DFT results

[r2SCAN+rVV10] amorphous SiO2 surface model (OH coverage = 4.1 nm⁻²), band of the symmetric Hf-O stretch of OH bonded to Hf (mixed with the motion of the slab's own bonds; one mode per cell) at the reacting site before the step O-H* + O-Hf(OH)3* → (O)2Hf(OH)2* + H2O (earlier: HfCl4 binds at O-H and loses Cl as HCl, then H2O replaces the grafted group's Cl with OH, releasing HCl (three times)), cell area 1.5 nm² (remark: one small patch, and a learned potential made the glass): mean bond length ⟨r⟩ of the stretching bonds = 1.926 Å, Cartesian force constant of the bonded pair projected onto the bond axis = 23.9 eV/Å²
[r2SCAN on HSE06 geometries] hexagonal La2O3 (space group P-3m1), interstitial O next to interstitial O, charge -1, spin 1/2, about C1 symmetry, nucleus: La with 8 O at 2.34 to 2.87 Å, 2.71 Å from the atom with the most spin (remark: this charge is never the stable one; the isotropic part lacks core polarization): A_iso(¹³⁹La) = -18.1 MHz, anisotropic ¹³⁹La hyperfine coupling constant b (A∥ = a + 2b) = 2.07 MHz
[r2SCAN+rVV10//rev-vdW-DF2] decomposition of adsorbed CH3CH2CH2CH2 to adsorbed CH3CH2CH2CH and adsorbed H on silicon-terminated HfSi(210) (indexed with b < c < a) (remark: not checked against measurements): reaction energy with each species adsorbed separately = -0.33 eV
[r2SCAN on HSE06 geometries] monoclinic ZrO2 (space group P2_1/c, no. 14), hafnium–niobium defect pair (Hf_Zr–Nb_Zr), charge -1, spin 1, about C1 symmetry, nucleus: Hf with 7 O at 2.06 to 2.25 Å, part of the defect, 4.06 Å from the atom with the most spin: atomic spin population (Voronoi partitioning) = 0.006 electrons